Computed values

Compound	Space group	System	Theory	Remark	Result
Bi3SbO7	No. 2	W_{Sb}, site 1a at 0 0 0	r²SCAN with HSE06 band edges	-	charge-state transition level (+/0) referenced to the VBM 2.62 eV; charge-state transition level (+/0) under the CBM 0.91 eV
1T-PtS2	No. 164	H_{i}	DFT-HSE06	further charges may be stable	charge-state transition level (+/−) referenced to the VBM 0.90 eV; charge-state transition level (+/−) under the CBM 0.32 eV
C	Fd-3m	As on C's site next to P on C's site	DFT-HSE06	-	charge-state transition level (2+/+) referenced to the VBM 3.06 eV; charge-state transition level (2+/+) under the CBM 2.25 eV
zinc-blende GeSi	-	W_{i}	DFT-HSE06	-	charge-state transition level (+/0) referenced to the VBM 0.37 eV; charge-state transition level (+/0) under the CBM 0.73 eV
Ba4Ga2O7	No. 14	V_{Ga}, site 4e at 0.07 0.07 0.2	DFT-HSE06	-	charge-state transition level (2+/+) referenced to the VBM 0.89 eV
ZrF4	No. 14	Nb_{Zr}	DFT-HSE06	-	charge-state transition level (0/−) referenced to the VBM 6.86 eV; charge-state transition level (0/−) under the CBM 0.98 eV
LiCuO	No. 139	Li_{i}	DFT-HSE06	further charges may be stable	charge-state transition level (+/0) referenced to the VBM 1.07 eV; charge-state transition level (+/0) under the CBM 1.23 eV
α-YSF	No. 129	N_{S}	DD-RSH-CAM	-	charge-state transition level (2+/+) referenced to the VBM 1.08 eV; charge-state transition level (2+/+) under the CBM 1.69 eV; charge-state transition level (+/−) referenced to the VBM 1.30 eV; charge-state transition level (+/−) under the CBM 1.47 eV
Mg2ZnS3	No. 9	Zn_{S}, site 4a at 0.38 0.08 0.13	r²SCAN with HSE06 band edges	further charges may be stable	charge-state transition level (4+/2+) referenced to the VBM 0.49 eV
YSbS3	P21/m	Sb on S's site, site 2e at 0.46 0.25 0.33	DD-RSH-CAM	-	charge-state transition level (+/−) referenced to the VBM 0.86 eV; charge-state transition level (+/−) under the CBM 0.60 eV
α-BiTaO4	-	Bi_{Ta}	r²SCAN with HSE06 band edges	further charges may be stable	charge-state transition level (2+/0) referenced to the VBM 0.33 eV
B-Nb2O5	C2/c	interstitial Nb	r²SCAN with HSE06 band edges	further charges may be stable	charge-state transition level (5+/4+) referenced to the VBM 3.25 eV; charge-state transition level (5+/4+) under the CBM 0.82 eV; charge-state transition level (3+/2+) referenced to the VBM 3.37 eV; charge-state transition level (3+/2+) under the CBM 0.70 eV; charge-state transition level (2+/+) referenced to the VBM 3.44 eV; charge-state transition level (2+/+) under the CBM 0.63 eV